Computed values

compound; symmetry; system; functional; remark; result
MgNaHBr₂; Pmmm, no. 47; -; PW91; -; hole effective mass (harmonic mean over directions) 1.207 m_e
ordered Ge₀.₇₅Si₀.₂₅O₂; C2, no. 5; -1% biaxial strain in the (001) plane; GLLB-SC; -; hole effective mass (harmonic mean over directions) 2.827 m_e
ordered Ge₀.₁₂₅Si₀.₈₇₅C; R3m, no. 160; -; r2SCAN+rVV10; -; hole effective mass (harmonic mean over directions) 0.593 m_e
BiGaO₄; P3₁21, no. 152; +3% biaxial strain in the (0001) plane, other dimensions held; DFT (r2SCAN); doubtful; hole effective mass (harmonic mean over directions) 6.680 m_e
gamma-P₃N₅; Imm2, no. 44; -2.4% biaxial strain in the (001) plane; rSCAN; -; "hole effective mass (harmonic mean over directions) 0.998 m_e; E(ε) − E(0) 21.94 meV/atom; mean in-plane stress σ_∥ (positive = tensile) -15.93 GPa"
ordered W₀.₅Mo₀.₅SSe; P6̄m2, no. 187; -; PBE+D3(BJ); -; "hole effective mass (harmonic mean over directions) 0.750 m_e; G_Hill 46.41 GPa; VRH Young's modulus 111.0 GPa; elastic stiffness coefficient c11 218.6 GPa; elastic stiffness coefficient c12 45.44 GPa"
Y₂GeSnO₇; Cm, no. 8; -; optB88-vdW; doubtful; hole effective mass (harmonic mean over directions) 2.422 m_e
H2SeO3; P1; -; r2SCAN+D3(BJ); doubtful; hole effective mass (harmonic mean over directions) 2.631 m_e
ordered Ge₀.₅Si₀.₅S₂; I4̄, no. 82; +3.6% uniaxial strain along [110], other dimensions held; WC; doubtful; hole effective mass (harmonic mean over directions) 1.218 m_e
ordered In₀.₅Ga₀.₅S₀.₅Se₀.₅; -; nanosheet, -0.5% biaxial strain in its plane; DFT (r2SCAN); -; "hole effective mass (harmonic mean over directions) 0.302 m_e; E(ε) − E(0) 0.505 meV/atom; mean in-plane 2D stress (positive = tensile) -0.453 N/m"
In2SeS; P-6m2; -1.5% uniaxial strain along [11-20], other dimensions held; PBE+D3(BJ); doubtful: the differences between the cells may be largely numerical noise or rounding; hole effective mass (harmonic mean over directions) 0.200 m_e
ordered SnS₁.₂₅Se₀.₇₅; P3m1, no. 156; -; PBE+D3(BJ); doubtful: the gap is so narrow that the bands may be inverted; hole effective mass (harmonic mean over directions) 0.596 m_e
HfGe₃O₈; P2, no. 3; -; DFT (PBEsol); doubtful; hole effective mass (harmonic mean over directions) 1.874 m_e
In3Ga2AlP6; C222; -; DFT-LDA; -; hole effective mass (harmonic mean over directions) 0.181 m_e
Sc₃YLa₂O₉; P3m1, no. 156; -; DFT (PBEsol); -; hole effective mass (harmonic mean over directions) 3.679 m_e
ordered Hf₀.₅Zr₀.₅O₂; I4₁/a, no. 88; +3% biaxial strain in the (001) plane, other dimensions held; DFT (r2SCAN); doubtful; hole effective mass (harmonic mean over directions) 1.410 m_e
ordered ZnS₀.₅Se₀.₅; P3m1, no. 156; -; DFT-LDA; -; hole effective mass (harmonic mean over directions) 0.335 m_e
Ga3LuO6; Cm; -; DFT (PBE); doubtful; hole effective mass (harmonic mean over directions) 0.930 m_e
Al8P3As5; R3m; +2% biaxial strain in the (0001) plane; DFT (PBEsol); -; "hole effective mass (harmonic mean over directions) 0.268 m_e; E(ε) − E(0) 8.805 meV/atom; mean in-plane stress σ_∥ (positive = tensile) 3.169 GPa"
MgCaBaTeO₆; F4̄3m, no. 216; on the lattice of BaSrMgTeO6; DFT (PBE); -; hole effective mass (harmonic mean over directions) 1.189 m_e
MgPbSe₂; P3m1, no. 156; -; GLLB-SC; -; hole effective mass (harmonic mean over directions) 0.592 m_e
Al₂LaScO₆; P3̄m1, no. 164; -; DFT (r2SCAN); -; hole effective mass (harmonic mean over directions) 1.740 m_e
La₂O₂Se; P3̄m1, no. 164; +2% uniaxial strain along [0001]; TPSS; -; hole effective mass (harmonic mean over directions) 0.896 m_e
Sn₃ZrS₈; R3̄m, no. 166; -3% uniaxial strain along [0001]; RPBE; -; "hole effective mass (harmonic mean over directions) 0.428 m_e; E(ε) − E(0) 4.933 meV/atom; axial stress under uniaxial loading (tensile positive) -2.051 GPa"